bare C54-phase TiSi2(001), reaction Mo(PhEt)2 → C16H19Mo* + H* (by C-H scission; Mo(PhEt)2 = bis(ethylbenzene)molybdenum), 1.57 nm² cell by r2SCAN+rVV10 (remark: crowded by its periodic images; the slab has a lower form) → q_Bader of the reacting Ti atom at the transition state 1.37 e, q_Bader of the reacting C atom at the transition state -0.41 e, q_Bader of the reacting H atom at the transition state -0.13 e